DFT-r2SCAN predicts that NbIr3 on ZnO(10-10) has an interfacial energy σ of 2.24 J/m2.
DFT-r2SCAN gives InAlAs2(001) covered by IrSi an interfacial energy σ of 1.31 J/m2.
DFT-r2SCAN gives InAs(110) covered by ErS an interfacial energy σ of 0.38 J/m2.
DFT-r2SCAN predicts that Ca on Ga2AsP(110) has an interfacial energy σ of -3.05 J/m2.
DFT-r2SCAN predicts that diamond(111) covered by YAu has an interfacial energy σ of 3.42 J/m2.
DFT-r2SCAN gives F-terminated diamond(111) covered by Pd an interfacial energy σ of -4.19 J/m2.
DFT-r2SCAN predicts that OsB2 on β-Ga2O3(100) has an interfacial energy σ of 1.07 J/m2.
DFT-r2SCAN gives Au5Sn on AlGaN2(10-10) an interfacial energy σ of 1.21 J/m2.
DFT-r2SCAN gives ZnO(000-1) covered by ScPd3 an interfacial energy σ of -1.10 J/m2.
DFT-r2SCAN gives GaN(000-1) covered by Pt5Ga3 an interfacial energy σ of 1.12 J/m2.
DFT-r2SCAN gives ZnSe(001) covered by ZrVSi an interfacial energy σ of -0.39 J/m2.
DFT-r2SCAN predicts that F-terminated diamond(111) covered by Nb has an interfacial energy σ of -3.41 J/m2.
DFT-r2SCAN predicts that c-BN(001) covered by HfNi2Ga has an interfacial energy σ of 3.74 J/m2.
DFT-r2SCAN predicts that ZnSe(110) covered by ErS has an interfacial energy σ of -0.49 J/m2.
DFT-r2SCAN gives AlP(001) covered by TiAl2 an interfacial energy σ of 0.97 J/m2.
DFT-r2SCAN gives Si(110) covered by LaPd5 an interfacial energy σ of -0.99 J/m2.
DFT-r2SCAN predicts that ZrRu on AlP(110) has an interfacial energy σ of 0.80 J/m2.
DFT-r2SCAN gives GaAs(110) covered by Cr an interfacial energy σ of 1.73 J/m2.
DFT-r2SCAN gives SiGe(001) covered by α-FeSi2 an interfacial energy σ of 1.49 J/m2.
DFT-r2SCAN gives diamond(111) covered by Cu an interfacial energy σ of 3.97 J/m2.
DFT-r2SCAN predicts that β-Ga2O3(001) covered by Be has an interfacial energy σ of -2.95 J/m2.
DFT-r2SCAN predicts that 3C-SiC(001) covered by Hf2Si has an interfacial energy σ of 2.04 J/m2.
DFT-r2SCAN predicts that InGaP2(001) covered by AgZn has an interfacial energy σ of 0.52 J/m2.
DFT-r2SCAN predicts that β-Ga2O3(010) covered by CaAg has an interfacial energy σ of -1.77 J/m2.
DFT-r2SCAN gives ZnO(000-1) covered by Ti3SiC2 an interfacial energy σ of -4.56 J/m2.
DFT-r2SCAN predicts that NiAs on AlN(0001) has an interfacial energy σ of 1.97 J/m2.
DFT-r2SCAN predicts that Nb3Ir on InAlAs2(001) has an interfacial energy σ of 0.86 J/m2.
DFT-r2SCAN gives InAs(001) covered by Cr3Ge an interfacial energy σ of 1.41 J/m2.
DFT-r2SCAN gives 4H-SiC(0001) covered by ScIn3 an interfacial energy σ of 1.16 J/m2.
DFT-r2SCAN gives diamond(110) covered by YC2 an interfacial energy σ of 3.72 J/m2.
DFT-r2SCAN predicts that CdS(0001) covered by Ni2Si has an interfacial energy σ of 1.38 J/m2.
DFT-r2SCAN gives Nb3Au on AlN(0001) an interfacial energy σ of 2.12 J/m2.